First-principles data

* hexagonal BN, C-Mg pair (CN–MgB), at the measured lattice, charge 0, atom: Mg with 3 N at 1.94 to 2.14 Å and 1 C at 2.11 Å, part of the defect: r2SCAN ΔSCF (remark: such values missed their lab check, which had only other elements; the frozen core may make Mg's shifts 10 to 20% too large) Mg 2p binding energy minus that of magnesium substituting for boron in charge state -1 2.33 eV, initial-state contribution to the Mg 2p core-level shift relative to substitutional Mg on the B site in charge state -1 2.51 eV, final-state relaxation contribution to the Mg 2p BE shift (reference: Mg on the B sublattice at charge -1) -0.18 eV
* wurtzite GaN [P63mc, #186], Mg-F pair (Mg_Ga–F_i), charge 0, atom: Mg with 1 F at 1.86 Å, 4 N at 1.98 to 2.38 Å and 2 Ga at 2.71 Å, part of the defect: r2SCAN ΔSCF (remark: such values missed their lab check, which had only other elements; the frozen core may make Mg's shifts 10 to 20% too large) Mg 2p binding energy minus that of magnesium substituting for gallium in charge state -1 0.84 eV, initial-state contribution to the Mg 2p core-level shift relative to substitutional Mg on the Ga site in charge state -1 0.82 eV, final-state relaxation contribution to the Mg 2p BE shift (reference: Mg on the Ga sublattice at charge -1) 0.02 eV